Simulation summary

| Compound | Space group | System | Theory | Remark | (+/0) CTL above the VBM [eV] | Donor ionization energy (+/0) [eV] |
|---|---|---|---|---|---|---|
| orthorhombic ZrSr<sub>2</sub>O<sub>4</sub> | #55 | strontium-site terbium (TbSr) | r²SCAN with HSE06 band edges | further charges may be stable; 4f levels left out | 4.61 | 0.50 |